DFT-LDA run on hexagonal silicon carbide (SiC) (P-6m2, No. 187) finished: electron band mass = 0.34 m₀ [experiment: SiC (α, P63mc): electron mass = 0.62 m_e (weighted average over directions)]
GFN1-xTB (tight binding) run on trigonal Mo2SSe3 (P3m1, No. 156), +1.5% biaxial strain in the (0001) plane (remark: doubtful: it relaxed to a cell whose proportions differ from the given one's by over 8%) finished: energy difference ΔE with respect to the unstrained lattice = 4.172 meV/atom, half-trace of the in-plane stress tensor (compression negative) = 2.267 GPa
DFT (PBEsol) run on rhombohedral SiSn (R-3m, No. 166) finished: electronic density of states near the Fermi level (within about 0.2 eV) = 0.252 states/eV per atom, Fermi velocity averaged over the Fermi surface = 4.487 10⁵ m/s
DFT (PBEsol) run on HfMoN2 (P-6m2), +0.75% biaxial strain in the (0001) plane finished: perpendicular strain ε_⊥ along the (0001) normal = -0.628 %
MACE-MPA-0 (machine-learned potential) run on tetragonal Pt2CoCu9 (P4/mmm, No. 123) finished: bulk modulus B = 150 GPa
DFT (PBEsol) run on rhombohedral Fe3Co2O5 (R-3m, No. 166), -1.5% uniaxial strain along [0001] (remark: doubtful) finished: electronic density of states near the Fermi level (within about 0.2 eV) = 0.818 states/eV per atom, spin polarisation in the vicinity of the Fermi level = -82.72 %
revTPSS run on rhombohedral MgZnO2 (R-3m, No. 166) (remark: doubtful: it includes the strain energy of another functional's geometry) finished: energy relative to the C2/m phase = 3.86 meV/atom
DFT (PBEsol) run on monoclinic GeSi3O8 (C2, No. 5), +1.6% biaxial strain in the (001) plane finished: unit-cell parameter a = 7.229 Å, lattice parameter b = 7.224 Å, lattice constant c = 7.027 Å, mass per unit volume = 2.578 g/cc, mean distance to the closest neighbouring atom = 1.633 Å, smallest first-neighbour distance of germanium = 1.740 Å
PBE0@PBE run on HfSn3Se6S2, sheet, -0.75% biaxial strain in its plane finished: electron affinity χ = 5.29 eV
WC+SOC run on hexagonal V4InC3 (P63/mmc, No. 194) finished: electronic density of states near the Fermi level (within about 0.4 eV) = 0.473 states/eV per atom
DFT (r2SCAN) run on trigonal Al5GaN6 (P31m, No. 157) finished: static dielectric constant ε_0 = 8.4
PBE+U run on monoclinic CsCoF3 (C2, No. 5) finished: maximum site-projected spin moment = 2.800 Bohr magnetons